First-principles data

At the rev-vdW-DF2 level, the reaction Al(hfac)I2* → Al(hfac)I* + I* on Al/Cu-terminated θ-CuAl2(101) (hfac: hexafluoroacetylacetonate) shows a d_TS(Al-I), breaking bond of 3.83 angstrom, an imaginary frequency of the transition state (magnitude, rigid slab) of 22 1/cm, a q_Bader(ads) at the TS of -1.44 e and a ZPE difference between transition state and initial state of 0.00 eV.

At the rev-vdW-DF2 level, the AlF–I bond-breaking step AlFI* → AlF* + I* on Al-terminated D023-ZrAl3(110) shows a d_TS(Al-I), breaking bond of 2.99 angstrom, an imaginary frequency of the transition state (magnitude, rigid slab) of 26 1/cm, a q_Bader(ads) at the TS of -0.72 e and a ZPE difference between transition state and initial state of -0.01 eV.